Calculated properties

[r²SCAN with HSE06 band edges] Ba₂WO₃F₄ (Cc), point defect Pm_{Ba}, site 4a at 0 0.12 0 (remark: further charges may be stable; 4f levels left out): transition level ε(+/0) measured from the VBM = 4.27 eV, transition level ε(+/0) measured down from the CBM = 1.03 eV
[HSE06] ternary skutterudite Rh₂Ge₃Se₃, (01-12) face, Se-terminated, with 2 Ge beneath, from the bulk band edges: ionisation energy = 4.9 eV
[r2SCAN] Bi₂MoO₆ (Cmce), (110) face, O-terminated, with Bi, O and MoO₂ beneath, from the bulk band edges: CBM depth below vacuum = 6.5 eV
[r²SCAN with HSE06 band edges] In₇GaO₁₂ (C2/c), point defect Sn_{In}, site 4e at 0 0.71 0.25, in the growth that favours it most (remark: Its formation energy is below zero at every Fermi level, so either the crystal takes up this defect in bulk, or a competing phase that would limit it isn't listed): defect formation energy at mid-gap = -1.66 eV
[r²SCAN with HSE06 band edges] cubic yttrium(III) oxide, point defect In_{Y}, site 8a at 0 0 0, in the growth that favours it most: defect formation energy at mid-gap = 0.37 eV
[r2SCAN] wurtzite-stannite copper cadmium germanium sulfide (Pmn2₁), (120) face, Ge-terminated, with CuS beneath, from the bulk band edges: CBM depth below vacuum = 4.4 eV
[HSE06] Sn₀.₇₃₈S₀.₂₆₂O₂ (P4₂/mnm), configurationally random alloy (remark: The cell didn't keep the structure that is given, since its atoms lie 0.29 Å (rms) from their sites, so its values are those of a distorted form; Its mixing energy is beyond any such alloy's, so the calculation probably failed): calculated E_gap = 2.3 eV
[HSE06] HfSiO₄ (hafnium(IV) silicate) (I4₁/amd), (Va_{O} + B_{Si}) complex: complex binding energy (energy cost of separating the pair) for Fermi level at the valence band maximum = 1.35 eV, complex binding energy (energy cost of separating the pair) for Fermi level in the middle of the gap = 2.44 eV, complex binding energy (energy cost of separating the pair) for neutral pair from neutral constituents = 3.65 eV
[r²SCAN with HSE06 band edges] Zn₄P₆N₁₂S (I-43m), point defect Va_{N}, in equilibrium with the phases into which the crystal would decompose (remark: further charges may be stable): defect formation energy at mid-gap = 2.96 eV
[r²SCAN with HSE06 band edges] BiMgVO₅ (P2₁/c), point defect Cr_{Mg}, in the growth that favours it most (remark: further charges may be stable): defect formation energy ΔHD,q (q = +4, EF = EV) = -3.81 eV, defect formation energy ΔHD,q (q = +3, EF = EV) = -3.90 eV, defect formation energy ΔHD,q (q = +2, EF = EV) = -3.52 eV, defect formation energy ΔHD,q (q = +1, EF = EV) = -2.53 eV, defect formation energy ΔHD,q (q = 0, EF = EV) = 1.05 eV
[r²SCAN+rVV10] KGaGe₂F₈ (P-1): dNN(Ga–F) = 1.81 Å, dNN(Ge–F) = 1.82 Å, dNN(K–F) = 2.58 Å
[r²SCAN with HSE06 band edges] alpha-aluminium oxide (R-3c), point defect In_{Al}: no. of unpaired electrons for defect charge 0 = 0.00, no. of unpaired electrons for defect charge -1 = 1, no. of unpaired electrons for defect charge -2 = 0.00
[r²SCAN+rVV10] K2RuCl6 (C2/m), (001) surface, ending in KCl2 over Cl, from the bulk band edges: CBM depth below vacuum = 5.5 eV
[r²SCAN+rVV10 with HSE06 band edges] Bi₃B₅O₁₂ (Pnma), Ce atom occupying a Bi lattice site, Wyckoff 8d, x = 0.01, y = 0.51, z = 0.6: luminescence band width at 300 K for capture of an electron by the defect with charge +1 = 0.67 eV
[r²SCAN with HSE06 band edges] CuAuSe₄ (P2₁/m), point defect P_{Se}, site 2e at 0.57 0.25 0.63: no. of unpaired electrons for defect charge +1 = 0.00, no. of unpaired electrons for defect charge 0 = 1, no. of unpaired electrons for defect charge -1 = 0.00
[r²SCAN with HSE06 band edges] Na3AsS3 (P213), Ge on As's site: no. of unpaired electrons for defect charge +1 = 0.00, no. of unpaired electrons for defect charge 0 = 1, no. of unpaired electrons for defect charge -1 = 0.00
[r2SCAN] CaLaAl₃O₇ (P2₁), (10-1) face, O-terminated, with CaAlO beneath, from the bulk band edges: ionisation energy = 6.9 eV
[r²SCAN+rVV10] NiAs-type scandium monotelluride, (10-10) face, Te-terminated, with 2 Sc beneath: mean tensile surface stress (τ11 + τ22)/2 = 0.9 N/m
[r2SCAN] ZrCuSi2 (P4/nmm), (001) surface, ending in Si over Zr: WF = 4.1 eV
[r2SCAN] LiCa₃OsO₆ (R-3c), neutral point defect Va_{O}, O-rich: formation enthalpy = 5.0 eV
[r2SCAN] ZnCr₃(SO₄)₆ (R3), (10-11) face, terminated by O (out of SO), with S (out of SO) and 2 O beneath: WF = 8.4 eV
[r2SCAN] BaNi₂Ge₂ (Pnma), isolated Te solute atom (remark: it replaces Ge; with a chemical potential of -0.98 eV for the replaced atom): dissolution energy from the elemental solute = -1.11 eV
[HSE06] delta-GeS2 (I41/acd), (101) surface, ending in S over S and Ge, from the bulk band edges: ionisation energy = 7.1 eV
[r²SCAN+rVV10] Sr6AuN (C2/m): energy per unit area required to peel a layer from the bulk = 50.9 meV/Å², energy cost per atom of exfoliating a layer = 317 meV per atom, N(EF) of the monolayer = 0.56 per eV per atom, monolayer WF = 2.81 eV, net magnetic moment of the monolayer = 1.08 μB per formula unit